We ran LDA on Mg3Au2In [P4/mmm, tetragonal] and found that its DOS within ~0.2 eV of EF is 0.344 states/eV per atom. When Fe4Ir [I4/m, tetragonal] is calculated with GGA-PBEsol, the C13 is 161.4 GPa, the C33 is 303.7 GPa, the C44 is 146.3 GPa, the largest local spin magnetic moment μ_spin is 2.467 μB, the isotropic Poisson ratio (VRH) is 0.288 and the vL (polycrystal) is 5.465 km s⁻¹. When the neutral S vacancy (VS) in Sc3S2 [R-3m, rhombohedral] (calculated in a cell of 35 atoms) is calculated with vdW-DF3-opt2, the DOS within ~0.4 eV of EF is 0.853 states/eV per atom. When the CaZnGa3 (100) surface [I-4m2, tetragonal] (6.2 Å slab) is calculated with HSE (remark: doubtful: it includes the strain energy of another functional's geometry), the surface energy γ is 0.95 J m⁻².